Calculated properties

water-solvated [Ba(NO3)(OH)(H2O)7] complex, roughly tricapped trigonal prismatic, singlet, ligand bound by 1 O; ligand, in any protonation state: nitrate by B3LYP-D4/C-PCM with no outer waters → Ba–O(ligand) distance 2.773 Å, min. Ba–water bond length 2.774 Å, maximum Ba–O(water) bond length 2.994 Å, Ba–OH bond length 3.325 Å